r²SCAN+D3(BJ) gives neutral tellurium on the chlorine site (Te_Cl) in SbTeCl (space group P3m1) (27-atom simulation cell) a mean radial shift ⟨Δr⟩ of the defect's first neighbours (negative if inward) of -0.075 Å and a largest displacement of a host atom of 0.087 Å.

r2SCAN gives indium on the cadmium site (In_Cd) in CdCr₂SnO₆ (space group R3) (site fraction 1/4) a net magnetic moment of the simulation cell (spin only) of 24.93 Bohr magnetons and a largest on-site spin moment of 3.021 Bohr magnetons.

PBEsol gives Cs₅CuAs₂ (space group R3̄m) an E_form of -0.31 eV per atom.

MS0 predicts that neutral gallium on the nickel site (Ga_Ni) in SrMgNiGa (space group R3m) (32-atom simulation cell) has a DOS within ~0.4 eV of EF of 0.604 states/eV per atom.